{"compound": "β-Si3N4 (10-10) surface without adsorbates", "system": "C atom (bonded to 3 H and C; C-C 1.53 Å) of intact adsorbed ZnEt2, surface concentration Γ = 0.76 nm⁻²", "method": "PBEsol ΔSCF on r2SCAN+rVV10 geometries", "remark": "not checked against measurements; at best metastable, as a reacted form is lower", "core-level C 1s binding-energy shift (relative to C bonded to 3 H and C in gaseous ZnEt2) [eV]": -1.24}